Task: estimate the r2SCAN result for the AsRuSb (010) surface in P2₁/c, monoclinic (film thickness 12.8 Å).
Answer: ionisation energy 5.02 eV

Task: estimate the r2SCAN result for the (010) surface of Pt3S2Se2Te2 in Cm (3.8 Å film).
Answer: ionisation energy 5.35 eV